- δ-Al3Ni2 (space group P-3m1), Co substituting for Ni, 1 in 18: r2SCAN+rVV10 substitution energy 0.56 eV
- rhombohedral ordered Ga₀.₃₇₅Al₀.₆₂₅P (space group R3m, #160), neutral Ga-site vacancy (V_Ga) (site 3 of 3), 48-atom supercell, referenced to the pure elements: WC (remark: doubtful: it includes the strain energy of another functional's geometry) formation energy 4.50 eV
- orthorhombic ordered Rb₀.₅K₀.₅C (010) surface (space group Pnma, #62), 5.7 Å thick film: HSE06 electron affinity 0.68 eV
- LuScTa2O8 (space group P2), neutral Ta vacancy (site 1 of 2), 24-atom cell, from the pure elements: WC (remark: doubtful: it includes the strain energy of another functional's geometry) formation energy 15.51 eV